We ran PBEsol on HSE06 geometries on Co at the Al position (CoAl) in w-aluminum nitride (charge 0, spin 2, about Cs symmetry) (remark: not a gapped ground state in this method) and found that its spin population summed over all Al atoms is 0.17 electrons, its spin population summed over all Co atoms is 2.74 electrons and its spin population summed over all N atoms is 1.10 electrons.